Simulation summary

r2SCAN predicts that Pd2CuSn (Pmmn) has a ρλ along the worst axis of 14.1 ×10⁻¹⁶ Ω m².
r2SCAN predicts that chromium titanium aluminium carbide (No. 194) has a d(log moment)/d(log volume) of 1.98 and an incompressibility K of 166 GPa.
HSE06 gives Cs2F6GeV (No. 225) a size of the largest magnetic moment inside any vanadium atomic sphere of 2.31 μ_B.
r2SCAN+SOC predicts that Ca5O15Ta4 (No. 165) has a band gap Eg including spin-orbit coupling (r2SCAN) of 3.76 eV.
r2SCAN+SOC gives Co2CuZr (No. 123) a Zr orbital moment for magnetization along the c axis of -0.004 μ_B, a Co orbital moment for magnetization along the c axis of 0.031 μ_B, an orbital magnetic moment of zirconium with spins along the a axis of -0.006 μ_B and an orbital magnetic moment of cobalt with spins along the a axis of 0.040 μ_B.
r2SCAN predicts that F12Fr4Hg3Rb (No. 229) has a plasma energy of 0.89 eV, an rms electron group velocity at EF of 1.54 ×10⁵ m/s, a figure of merit ρ0λ of 108 ×10⁻¹⁶ Ω m² and a degree of transport spin polarisation of -100 %.
r2SCAN+rVV10 predicts that I3IrTe6 (No. 167) has a principal component of the electric field gradient at the tellurium site of 51.5 ×10²¹ V/m², a tellurium electric field gradient (EFG) asymmetry parameter of 0.59, a principal component of the electric field gradient at the iodine site of -37.3 ×10²¹ V/m², an iodine electric field gradient (EFG) asymmetry parameter of 0.22, a magnitude of e²qQ/h at the I site of 621 MHz and a highest NQR transition frequency for I of 184 MHz.
r2SCAN predicts that Nb3Ag2 (I4/mmm) has a plasma energy of 4.58 eV, an rms electron group velocity at EF of 4.58 ×10⁵ m/s, a figure of merit ρ0λ of 11.5 ×10⁻¹⁶ Ω m², a lowest free-carrier plasma energy of 4.18 eV, a maximum plasma frequency of 4.76 eV and a ρ × λ (best axis) of 10.6 ×10⁻¹⁶ Ω m².
HSE06 gives RbLi2OsCl8 (P-1) a computed minimum direct band gap of 1.65 eV.
r2SCAN+U gives CuFeO6Sr2 (No. 123) a net magnetization of 0.04 μ_B/atom.
r2SCAN+rVV10 gives Cl8LiRbTl2 (No. 155) a volume per atom of 28.0 Å^3/atom.
r2SCAN+U predicts that Ba2CoO6Rh (No. 139) has a mean atoms-in-molecules (AIM) charge on Ba of 1.60 e, a mean atoms-in-molecules (AIM) charge on Co of 1.68 e, a mean atoms-in-molecules (AIM) charge on Rh of 1.79 e and a mean atoms-in-molecules (AIM) charge on O of -1.11 e.
r2SCAN gives Ag2Au9Mn (No. 123) a shortest Au–Au bond length of 2.86 Å, a shortest Mn–Au distance of 2.86 Å and a shortest Ag–Au distance of 2.90 Å.
r2SCAN gives Ca2HNaO9Si3 (No. 2) a bandgap (r2SCAN, SOC not included) of 5.67 eV.
r2SCAN gives AsSSc4Se2 (No. 10) a shortest Sc–S distance of 2.61 Å, a shortest Sc–As distance of 2.65 Å and a shortest Sc–Se distance of 2.76 Å.
r2SCAN gives CdCs2F5Rb (No. 71) a m*_DOS (electrons) of 0.48 m_e, an effective DOS Nc (T = 300 K) of 8.4e+18 cm^-3, an energy separation to the next conduction band of 1.26 eV, an effective mass of holes of 2.0 m_e, a hole DOS mass mdh of 9.3 m_e and an effective density of states at the valence band edge at room temperature of 7.1e+20 cm^-3.